formula  symmetry  functional  low-frequency dielectric constant
YGaAl<sub>2</sub>O<sub>6</sub>  R3, #146  DFT-PBE  16